First-principles data

Task: estimate the DFT-r2SCAN result for hafnium nickel copper silicide (HfNiCuSi2) in I-4m2, tetragonal.
Answer: bulk modulus 177 GPa

Task: estimate the r2SCAN+rVV10 result for C7H13EuN2O12 in P-1, triclinic.
Answer: bulk modulus 33 GPa

Q: What does DFT-r2SCAN give for intermetallic Y3Mg2Ag in P4/mmm, tetragonal?
A: The bulk modulus is 50 GPa.

Q: What does r2SCAN+rVV10 give for Cs2SSiTe2 in C2/m, monoclinic?
A: The bulk modulus is 12 GPa.